Calculated properties

formula, symmetry, system, method, remark, dissolution energy of Au with bulk Au and diamond as reference states [eV]
Ti2AlC, No. 194, C-site Au (AuC), optB86b-vdW on r2SCAN geometries, not checked against measurements, 6.12